r²SCAN predicts that YB2C (P42/mbc, #135) has a B–C nearest-neighbor distance of 1.60 Å and an Y–C nearest-neighbor distance of 2.60 Å.

r2SCAN+rVV10 predicts that Y4SiTe3 (Cmmm, #65) has a mean Bader atomic volume of yttrium of 16.9 Å3, a mean Bader atomic volume of silicon of 35.9 Å3 and a mean Bader atomic volume of tellurium of 40.6 Å3.

r²SCAN predicts that C14 WBe2 has a bulk resistivity times mean free path along the axis where the product is largest of 21.8 ×10⁻¹⁶ Ω m².

r2SCAN+rVV10 predicts that NbWSeS3 (Pm, #6) has a perceptual lightness L* of 65, an a* of -2, a CIE 1976 b* coordinate of -3 and a C* (CIELAB color) of 4.

r²SCAN predicts that Nd2AuP3 (Pnma, #62) has an interband ε2 at 0.5 eV of 12, an interband ε2 at 0.75 eV of 14, an interband ε2 at 1 eV of 14, an interband ε2 at 1.25 eV of 13, an interband ε2 at 1.5 eV of 15 and an interband ε2 at 2 eV of 15.

r2SCAN+rVV10 shifted to the HSE06 gap gives C4H7AgN2O3 (C2221, #20) a direct absorption onset at α = 1 μm⁻¹ of 4.98 eV, a calculated absorption onset relative to the band gap of 0.02 eV, a direct absorption onset at α = 10 μm⁻¹ of 5.50 eV, a 589 nm absorption coefficient due to k-conserving transitions of 0.00 per μm and a maximum theoretical PV efficiency for a 0.5-micrometer-thick absorber (direct absorption only) of 0.0 %.

r²SCAN predicts that Ca2Rh3AuSn4 (P-4m2) has an atomic volume of 22.0 Å³ per atom.

r²SCAN predicts that TiNbAuAl (Pmmm, #47) has a calculated band-gap energy of 0.00 eV.